DFT results

Formula  Space group  System  Functional  Calculated lowest direct bandgap [eV]
C8H10  Pbca  biaxially strained by -1.5% in the (100) plane  rVV10  5.465
BaCdAsF  P4/nmm  -  evGW0@PBEsol  1.655